First-principles data

1. Hf$_3$Zr$_2$Ni$_2$(10-1) surface in C2/m, #12, non-spin-polarized: r²SCAN work function Φ 3.74 eV
2. Ta$_6$Mo$_5$Fe(101) surface in Immm, #71: r²SCAN work function Φ 4.08 eV